Calculated properties

Hf2ZrC2 [R-3m] / HSEsol / electronic DOS in a window of about ±0.4 eV centered on the Fermi energy 0.371 states/eV per atom
TaW6Mo [P4/mmm], Nb_{Ta}, site fraction 1/4 / PBEsol / electronic DOS in a window of about ±0.4 eV centered on the Fermi energy 0.427 states/eV per atom
RuIn2 [P4/mmm], neutral Ru_{In}, supercell size: 24 atoms / r2SCAN / electronic DOS in a window of about ±0.4 eV centered on the Fermi energy 0.588 states/eV per atom
NiAl2O4 [Fd-3m], Ge_{Al}, site fraction 1/16 / r2SCAN (remark: doubtful: the cells may be in different spin or electronic states, so their differences needn't come from the stated change) / electronic DOS in a window of about ±0.4 eV centered on the Fermi energy 0.134 states/eV per atom / largest single-site spin moment (m_max) 1.631 Bohr magnetons
NbNi17 [C2/m], intermediate pair / PBEsol / electronic DOS in a window of about ±0.4 eV centered on the Fermi energy 1.524 states/eV per atom / near-EF spin polarization -49.66 % / cell spin magnetic moment 14.32 Bohr magnetons / largest single-site spin moment (m_max) 0.646 Bohr magnetons / pair interaction energy E_int (negative values indicate attraction) -0.288 eV
Y6In2O [Fm-3m], neutral Va_{In}, supercell size: 36 atoms / PBEsol / electronic DOS in a window of about ±0.4 eV centered on the Fermi energy 0.928 states/eV per atom
Co8Pt [I4/mmm], neutral H_{i}, supercell size: 27 atoms / HSE06 (remark: doubtful: the cells may be in different spin or electronic states, so their differences needn't come from the stated change) / electronic DOS in a window of about ±0.4 eV centered on the Fermi energy 0.280 states/eV per atom / near-EF spin polarization -43.30 % / cell spin magnetic moment 47.38 Bohr magnetons / largest single-site spin moment (m_max) 2.137 Bohr magnetons
Ca5Ag [C2/m], neutral Ag_{i}, supercell size: 36 atoms / r2SCAN+SOC / electronic DOS in a window of about ±0.4 eV centered on the Fermi energy 0.961 states/eV per atom
Ti5Se8 [C2/m], Br_{Se} (site 3 of 3), site fraction 1/16 / optB88-vdW / electronic DOS in a window of about ±0.4 eV centered on the Fermi energy 0.767 states/eV per atom
Co7Ni [Fm-3m], Ir_{Co} (next to 12 Co), x_Ir = 14.3% / r2SCAN+rVV10 / electronic DOS in a window of about ±0.4 eV centered on the Fermi energy 0.861 states/eV per atom / near-EF spin polarization -65.18 % / cell spin magnetic moment 13.11 Bohr magnetons / largest single-site spin moment (m_max) 2.021 Bohr magnetons
Ba4Ca5 [I4/mmm], neutral Ca_{i}, supercell size: 27 atoms / LDA / electronic DOS in a window of about ±0.4 eV centered on the Fermi energy 1.512 states/eV per atom
V13Pd3 [Amm2] / optB88-vdW / electronic DOS in a window of about ±0.4 eV centered on the Fermi energy 1.056 states/eV per atom
SrCu2Si2 [I4/mmm], Pt_{Cu}, site fraction 1/10 / r2SCAN+D3(BJ)-ATM+SOC / electronic DOS in a window of about ±0.4 eV centered on the Fermi energy 0.334 states/eV per atom
NbCo2Cu [Fm-3m], Au_{Cu}, site fraction 1/8 / HSE06 / electronic DOS in a window of about ±0.4 eV centered on the Fermi energy 0.251 states/eV per atom
CaAu6Si2 [P4/mmm] / r2SCAN / electronic DOS in a window of about ±0.4 eV centered on the Fermi energy 0.282 states/eV per atom
Mg2HfPd9 [P4/mmm], In_{Mg}, site fraction 1/4 / WC / electronic DOS in a window of about ±0.4 eV centered on the Fermi energy 0.763 states/eV per atom
Pd3Te2 [Cmcm] / HSE06 / electronic DOS in a window of about ±0.4 eV centered on the Fermi energy 0.424 states/eV per atom
La2MnIr3 [R-3m], Pt substituting for Ir, 1 in 12 / HSEsol / electronic DOS in a window of about ±0.4 eV centered on the Fermi energy 0.493 states/eV per atom / near-EF spin polarization 4.34 % / cell spin magnetic moment 16.28 Bohr magnetons / largest single-site spin moment (m_max) 4.158 Bohr magnetons
ZrPd6Si4 [P-6m2], Zn substituting for Pd (4-fold site), 1 in 18 / r2SCAN / electronic DOS in a window of about ±0.4 eV centered on the Fermi energy 0.355 states/eV per atom
Ca3Sb2P [P63] / BEEF-vdW / electronic DOS in a window of about ±0.4 eV centered on the Fermi energy 0.136 states/eV per atom / ω_max(Γ) of the simulation cell 249.9 cm^-1 / E_mix (ref. CaP and CaSb, both P-62m) 59.21 meV atom⁻¹
V2ZnN [R-3m] / WC / electronic DOS in a window of about ±0.4 eV centered on the Fermi energy 0.696 states/eV per atom
Zr3N2 [R-3c], neutral Zr_{i}, supercell size: 30 atoms / LAK / electronic DOS in a window of about ±0.4 eV centered on the Fermi energy 0.452 states/eV per atom
HfIrIn [P-62m], neutral Ir-on-In antisite, 27-atom cell / r2SCAN+SOC / electronic DOS in a window of about ±0.4 eV centered on the Fermi energy 0.493 states/eV per atom
YSi2 [P6/mmm] / r2SCAN+SOC / electronic DOS in a window of about ±0.4 eV centered on the Fermi energy 0.510 states/eV per atom